Computed values

PBE run on ordered Zr₀.₂₅Hf₀.₇₅Si (Pm, No. 6), at 2 GPa finished: density of states N(E) averaged over approximately EF ± 0.2 eV = 0.225 states/eV per atom
revPBE run on Ti2NbTaSi4 (Pmmm) finished: density of states N(E) averaged over approximately EF ± 0.2 eV = 0.533 states/eV per atom
rev-vdW-DF2 run on AlBNSb (P3m1) finished: density of states N(E) averaged over approximately EF ± 0.2 eV = 0.260 states/eV per atom
r²SCAN run on alpha′-Ag₃In (remark: doubtful) finished: density of states N(E) averaged over approximately EF ± 0.2 eV = 0.290 states/eV per atom
PBE run on Ta2WCN2 (Pm) (remark: doubtful) finished: density of states N(E) averaged over approximately EF ± 0.2 eV = 0.141 states/eV per atom
PBEsol run on Fe1 Mn3 Zn4 (P4/mmm, No. 123) finished: density of states N(E) averaged over approximately EF ± 0.2 eV = 0.629 states/eV per atom, electron spin polarization in an energy window around EF = -32.44 %, largest local magnetic moment (spin contribution) = 2.703 Bohr magnetons
LDA run on Mo1 Ru1 (P6̄m2, No. 187), +1.2% (0001) biaxial strain finished: density of states N(E) averaged over approximately EF ± 0.2 eV = 0.954 states/eV per atom, average band velocity magnitude at EF = 4.896 10⁵ m/s, ΔE vs. the undeformed cell = 7.607 meV atom⁻¹, mean in-plane normal stress in the tension-positive convention = 6.998 GPa
PBE run on ordered FeCo₂In₀.₅Al₀.₅ (R3̄m, No. 166), +3.6% (0001) biaxial strain (remark: doubtful) finished: density of states N(E) averaged over approximately EF ± 0.2 eV = 0.357 states/eV per atom, electron spin polarization in an energy window around EF = 22.13 %
LAK run on C2 Hf2 N1 Ta1 (P3̄m1, No. 164) finished: density of states N(E) averaged over approximately EF ± 0.2 eV = 0.226 states/eV per atom
revPBE run on Au6InSn (Pmm2), on the lattice of Cu6InSn (remark: doubtful) finished: density of states N(E) averaged over approximately EF ± 0.2 eV = 0.309 states/eV per atom
r²SCAN run on C1 Pb1 Si1 Sn1 (R3m, No. 160) finished: density of states N(E) averaged over approximately EF ± 0.2 eV = 0.340 states/eV per atom, average band velocity magnitude at EF = 8.586 10⁵ m/s
rVV10 run on PtAl4 (Ccce) finished: density of states N(E) averaged over approximately EF ± 0.2 eV = 0.371 states/eV per atom
rev-vdW-DF2 run on D022 TaAl₃ finished: density of states N(E) averaged over approximately EF ± 0.2 eV = 0.152 states/eV per atom, average band velocity magnitude at EF = 3.464 10⁵ m/s
RPBE run on ordered CoNiGe₀.₅Si₁.₅ (Pm, No. 6) finished: density of states N(E) averaged over approximately EF ± 0.2 eV = 0.419 states/eV per atom
revTPSS run on Pd1 Pt1 Si4 Ti2 (Pm, No. 6), at 7.5 GPa finished: density of states N(E) averaged over approximately EF ± 0.2 eV = 0.395 states/eV per atom
PBE run on C1 S1 Zr1 (C2/m, No. 12), +1% (001) biaxial strain finished: density of states N(E) averaged over approximately EF ± 0.2 eV = 0.230 states/eV per atom, ΔE vs. the undeformed cell = 1.450 meV atom⁻¹, mean in-plane normal stress in the tension-positive convention = 1.880 GPa
r2SCAN+SOC run on ordered GaSb₀.₇₅As₀.₂₅ (P4̄3m, No. 215), lattice fixed to that of Ga₄Sb₃P (remark: doubtful) finished: density of states N(E) averaged over approximately EF ± 0.2 eV = 0.013 states/eV per atom
PBEsol run on Al2 C2 Cr3 Ti1 (P3m1, No. 156), +2% [112̄0] uniaxial strain finished: density of states N(E) averaged over approximately EF ± 0.2 eV = 0.605 states/eV per atom, ΔE vs. the undeformed cell = 4.246 meV atom⁻¹, applied uniaxial stress (σ > 0 for tension) = 5.959 GPa
rev-vdW-DF2 run on GeSi3C3Sn (P3m1) finished: density of states N(E) averaged over approximately EF ± 0.2 eV = 0.221 states/eV per atom
PBE run on Sb (Pm-3m) (remark: doubtful) finished: density of states N(E) averaged over approximately EF ± 0.2 eV = 0.498 states/eV per atom
PBEsol run on Al2 C1 Ge1 Mg1 (P3m1, No. 156), at 3 GPa finished: density of states N(E) averaged over approximately EF ± 0.2 eV = 0.199 states/eV per atom
PW91 run on Mg1 P2 Ru1 (R3m, No. 160) finished: density of states N(E) averaged over approximately EF ± 0.2 eV = 0.875 states/eV per atom, average band velocity magnitude at EF = 3.337 10⁵ m/s
LDA run on As2 B1 In1 (P4̄m2, No. 115), +1.5% (001) biaxial strain finished: density of states N(E) averaged over approximately EF ± 0.2 eV = 0.035 states/eV per atom, ΔE vs. the undeformed cell = 3.661 meV atom⁻¹, mean in-plane normal stress in the tension-positive convention = 1.976 GPa
PBEsol run on FeSi2 (P6/mmm) (remark: doubtful) finished: density of states N(E) averaged over approximately EF ± 0.2 eV = 0.972 states/eV per atom, average band velocity magnitude at EF = 2.842 10⁵ m/s, relative total energy (P4/mmm phase taken as zero) = 758.7 meV atom⁻¹